crystal  space group  case  theory  result
Ti2PtNiAl2 (11-20) surface  P-6m2, #187  8.7-Å-thick slab  r2SCAN  density of states within about 0.2 eV of the Fermi level 0.937 states/eV per atom
Pt2CuAl  I4/mmm  -  optB88-vdW  density of states within about 0.2 eV of the Fermi level 0.235 states/eV per atom; mean Fermi velocity 9.671 10⁵ m/s